At the SCAN+rVV10 level, monoclinic Ga2Al2Te3S3 (Cm, #8) shows a mixing energy relative to GaAlS3 and GaAlTe3 in the Cmc21 structure of 51.52 meV per atom.
At the LDA level, monoclinic Ga2Al2Te5S (Cm, #8) (remark: doubtful: this method may have relaxed the cell to another structure than the given one) shows a mixing energy relative to GaAlS3 and GaAlTe3 in the Cmc21 structure of 36.30 meV per atom.